First-principles data

Crystal  Case  Method  Remark  Quadrupole interaction constant C_Q of the ⁷¹Ga nucleus [MHz]  Quadrupolar asymmetry parameter ηQ
amorphous InGaZnO4 (cooled at 270 K/ps)  Ga atom (bonded to 4 O; 3.14 Å from the defect) at interstitial H (charge -1; as H on metal; nearest metals In at 1.8 Å, In at 2.8 Å, Zn at 3.1 Å, Ga at 3.1 Å and Zn at 3.3 Å)  r²SCAN  such values missed their lab check; a learned potential made the glass; usually not the lowest form at this charge  -15.1  0.38